First-principles data

harmonic transition-state theory on optB88-vdW//rev-vdW-DF2 run on the reaction Cu(dmap)2* → Cu(dmap)* + dmap* on Al-terminated θ-CuAl2(001) precovered with 10.9 O per nm², 1.83 nm² cell, dmap: 1-dimethylamino-2-propoxide (remark: the same calculation in rev-vdW-DF2 missed its lab check on clean surfaces' barriers; the layer has a lower arrangement that the search missed; the surface itself rearranges; the layer rearranges into a higher form than its reference, and a lower one may exist) finished: log10 γ (reaction probability per gas-phase collision with the surface, no blocking by the layer, 300 °C) = 0.0
LAK on r2SCAN geometries run on amorphous indium-zinc oxide (1:3 In:Zn), Zn atom (bonded to 4 O at 1.96 to 2.15 Å), non-defective cell, melt-quench realization 6 (remark: such values missed their lab check; a learned potential made the glass) finished: ⁶⁷Zn NQCC (C_Q) = 38.8 MHz
r2SCAN + harmonic transition-state theory run on oxygen vacancy near the SiO2/Si(001) interface, 0.1 Å into the Si from interface 1, total charge +1, reaction: Si-H-Si → Si-Si + H on a nearby anion (remark: one path at one site in one model; more than one step, with one saddle converged; only H's modes are counted; no tunnelling; not checked against measurements) finished: forward H/D kinetic isotope effect at 125 °C = 2.8, forward H/D kinetic isotope effect at 400 °C = 1.9
HSE06 run on H interstitial near the amorphous La2O3/amorphous HfO2 interface, z = 5.3 Å into a-La2O3 (z = 0 at interface 2), bonding neighbors: q = +1, 1 La + 1 O, and q = -1, 3 La (remark: one site in one model; includes a wider rearrangement of the stack; this method missed its lab check; includes rebonding) finished: mass-weighted displacement ΔQ between charge states +1 and -1 = 22.2 amu^½ Å
HSE06 run on hollow-adsorbed C adatom with one dangling bond and three Si back-bonds near the 4H-SiC/SiO2 interface on polar faces (model 3), 0.5 Å into the amorphous SiO2 from interface 1, the Si face, (0001), of 4H-SiC against SiO2, total charge 0, reaction: C• + H2 → C-H + H (remark: one path at one site in one model; the products have a lower arrangement; this method missed its lab check) finished: reverse barrier = 0.44 eV
HSE06 on r2SCAN geometries run on amorphous gallium-zinc oxide (5:1 Ga:Zn), Zn atom (bonded to 4 O; 3.93 Å from the defect) at an O vacancy with one H 2.4 Å away (charge -1; as H on metal; the missing O was bonded to 2 Ga and 1 Zn; the metals nearest to the vacant site are Ga at 1.5 Å, Zn at 1.7 Å, Ga at 2.1 Å, Ga at 2.6 Å and Ga at 2.9 Å) (remark: such values missed their lab check; a learned potential made the glass; metals trap two of the electrons) finished: ⁶⁷Zn NQCC (C_Q) = -25.8 MHz
B3LYP-D4/C-PCM run on fourth transition state in the aqueous cleavage of the Si-Si bond of SiH(OH)2-SiH3 (a cluster model of silicon) by water (helped by NH3), 3 further explicit waters, etchant at 1 mol/L, associative path; at this point: H transfer finished: internuclear distance of the scissile Si–Si bond to the leaving group = 4.107 Å, magnitude of the imaginary wavenumber = 1063 1/cm
r2SCAN run on tetragonal SrTiO3 (I4/mcm), Co on Ti's site, net spin 3 μB at charge 0 and 4 μB at charge -1, in a metastable form at charge 0 (remark: a lower electronic state was found; the spin is unsure; depends on the cell's size; may include a distortion of the host itself; such barriers missed their lab check, and real ones can be far lower) finished: classical activation energy for electron capture at charge 0, from the CC diagram = 0.06 eV, ΔE_b for e⁻ capture (Marcus), initial charge state 0 = 0.07 eV, ΔE_b for hole capture, q = -1 (classical, from potential energy curves along the configuration coordinate) = 0.03 eV, Marcus barrier for hole capture in charge state -1 = 0.03 eV
TASK on r2SCAN geometries run on InAlP2 (P-4m2) with Se on 1.56% of the P sites (3.4×10²⁰ cm⁻³), ordered alloy, periodic array of neutral dopants, at the undoped r2SCAN lattice, no spin-orbit coupling (remark: not checked against measurements) finished: root-mean-square matrix element for electron scattering by dopants, multiplied by the cell volume, at wavevector transfer 1.11 Å⁻¹ and 0.14 eV from the band edge = 120 eV Å³
binary-encounter-Bethe (BEB) theory on G0W0 levels//ωB97X-D3(BJ) run on gaseous GaClBr, name: bromochlorogallium (remark: this method missed its lab check) finished: peak electron-impact TICS = 10.7 Å²
RPBE ΔSCF on r2SCAN+rVV10 geometries run on bare Cu(100) surface, O atom (bonded to O, and to 2 Cu of the surface; one of 2 alike) of intact adsorbed O2, adsorbate coverage of 0.99 per nm² finished: O 1s core-level binding energy (CLBE, Fermi-level reference, aligned to one measured peak) = 530.49 eV
rev-vdW-DF2 run on InGaZnO4 (amorphous, surface OH: 6.9 nm⁻²), band of the symmetric C-H stretch of CH3 bonded to Ga (one mode per cell) at the reacting site after the step O-GaMe2* + H2O → O-GaMe(OH)* + CH4 (earlier: GaMe3 binds at O-H and loses Me as CH4), A_cell = 1.2 nm² (remark: such values missed their lab check in r2SCAN+rVV10; one small patch, and a learned potential made the glass; the product may have lower forms) finished: harmonic normal-mode frequency = 2961 1/cm
HSE06 run on ordered Hf0.5Zr0.5O2 (Pc, monoclinic), titanium atom occupying a hafnium lattice site adjacent to a fluorine atom occupying an oxygen lattice site (TiHf–FO), polar orthorhombic phase, Hf and Zr in alternate (001) planes, charge -1, spin 1, on the O site with 2 Hf and 1 Zr at a mean 2.11 Å, about C1 symmetry, nucleus: Zr with 7 O at 2.05 to 2.26 Å, 3.89 Å from the atom with the most spin finished: integrated spin magnetization in the atom's Voronoi volume = 0.005 electrons, PAW-sphere s spin population of the atom = 0.001 electrons, d contribution to the site's PAW-sphere spin magnetisation = 0.004 electrons
r2SCAN-D4//ωB97X-D3(BJ) run on gas-phase ion-pair formation e⁻ + Sn(dmae)2 → Sn(dmae)⁺ + dmae⁻ + e⁻, dmae: 2-dimethylaminoethoxo (remark: not checked against measurements) finished: thermodynamic threshold energy at 0 K = 7.64 eV
r2SCAN ΔSCF run on amorphous indium gallium zinc oxide with an atomic ratio of In:Ga:Zn = 2:3:1, O atom (of a hydroxyl; neighbours Ga at 1.93 Å (which has 5 O), In at 2.14 Å (6 O); H at 0.977 Å; 0.98 Å from the defect) at interstitial H (charge -1; as a hydroxyl; nearest metals In at 2.6 Å, Ga at 2.6 Å, In at 2.7 Å, Ga at 2.8 Å and In at 2.8 Å) (remark: a learned potential made the glass; metals trap two of the electrons, and in HSE06 such forms are almost never as stable as charge +1; includes a lasting rearrangement of the glass; without the cell's charged background, about 0.2 eV higher per unit of positive charge) finished: O 1s BE shift vs. mean O BE of the defect-free film = 0.41 eV
r2SCAN+rVV10 run on magnesocene adsorbed on clean Ti(0001), adsorbed as the whole molecule, 0.84 per square nanometre (remark: the slab's magnetism is unchecked; the slab's magnetism is probably much exaggerated; at best metastable, as a reacted form is lower in r2SCAN+rVV10) finished: work function change upon adsorption = -0.68 eV, unsigned net spin moment of the adsorbate by Hirshfeld population analysis = 0.29 μ_B
PBEsol ΔSCF on r2SCAN+rVV10 geometries run on pristine surface of amorphous Al2O3, Cl atom (bonded to Si, and to Al of the surface) of intact adsorbed SiH2Cl2, adsorbate coverage of 0.90 per nm² (remark: its lab check passed, but had no case like this; one small patch, and a learned potential made the glass; at best metastable, as a reacted form is lower) finished: binding energy E_b of the chlorine 2p3/2 level with respect to the vacuum level of the surface without adsorbates (calibrated to one measured line) = 206.71 eV
r2SCAN-D4/SMD//B3LYP-D4 run on the aqueous cleavage of the Si-Si bond of SiF3-SiH3 (a cluster model of silicon) by OH⁻ with N(CH3)4⁺, 3 further explicit waters, etchant at 1 mol/L, its parts already together, associative path (remark: this method missed its lab check; no saddle was found, so a constrained structure stands in for it) finished: ΔG_TS1 referenced to the separate reactants (Si–O bond making and H transfer, T = 25 °C) = 32.8 kJ mol⁻¹
r2SCAN+rVV10//rev-vdW-DF2 run on surface dissociation step TiF3* + * → TiF2* + F* on Si/Ti-terminated Ti5Si3(0001) (remark: this method puts whole depositions too far uphill; run without spin, with rev-vdW-DF2's change with spin added; the program warned about an electronic state) finished: energy of reaction with all species adsorbed separately = -0.44 eV
LC-ωPBE-D3(BJ)/SMD//B3LYP-D4 run on Si-N cleavage reaction in the SiN_x wet etch by aqueous HF (model cluster Si(NH2)2(OH)-NHSiH3), 6 extra explicit H2O, [etchant] = 1 M, associative pathway (remark: this method missed its lab check) finished: ΔG_RC relative to isolated reactants (T = 25 °C) = -6.9 kJ mol⁻¹, G(TS1) − G(separated reactants) for Si–O formation at 25 °C = 15.8 kJ mol⁻¹, relative Gibbs energy of intermediate 1 (adduct, 25 °C, separated reactants = 0) = -1.5 kJ mol⁻¹, Gibbs free energy change from the isolated reactants to the second transition state (hydrogen transfer) at 25 °C = -0.9 kJ mol⁻¹, Gibbs energy ΔG of the 2nd intermediate (addition complex) relative to the infinitely separated reactants at 25 °C = -9.3 kJ mol⁻¹, G(TS3, H transfer) − G(isolated reactants) at 25 °C = -4.4 kJ mol⁻¹
r2SCAN+rVV10 run on single Ru adatom on Ge-substituted Ta(110) (Ge in 1/4 of the top layer) (remark: this method missed its lab check on metal adatoms; the clean slab's structure differs between functionals; the added element's arrangement is assumed) finished: energy of adsorption from the free atom (negative for stable adsorption) = -6.711 eV
TASK on r2SCAN+rVV10 geometries run on 2H-WS2 (space group P63/mmc) with Sb replacing 2.08% of the S atoms (7.7×10²⁰ cm⁻³), bulk layered host at its undoped r2SCAN+rVV10 lattice constants, regularly spaced neutral dopants, without spin-orbit effects (remark: not checked against measurements) finished: E_V(doped) − E_V(undoped) with the host cores aligned = 0.087 eV, remaining spectral weight at the top of the valence band = 96 %, projection of the VBM state onto Sb = 2.3 %, E_C(doped) − E_C(undoped) with the host cores aligned = -0.001 eV, spectral weight retained by the conduction band edge = 95 %, CBM weight on Sb = 0.6 %
r2SCAN-D4//ωB97X-D3(BJ) run on formation of Ta(CH2)(CH3)2Cl2 and HCl from Ta(CH3)3Cl2 and a free Cl atom via gas-phase abstraction (remark: the same calculation in ωB97M-V missed its lab check on activation energies; the saddle lies below the separated products) finished: enthalpic barrier at 298 K from infinitely separated reactants along the doublet reaction path = -54.1 kJ mol⁻¹
r2SCAN+rVV10 run on 6L WSe2 with layer sequence AbA–BcB–CaC–BcB–CaC–BcB (bottom to top), bottom-up stacking notation, uppercase anions (remark: not checked against measurements) finished: layer 5 character of the conduction-band minimum (bottom layer = 1) = 13 %, layer 6 character of the conduction-band minimum (bottom layer = 1) = 5 %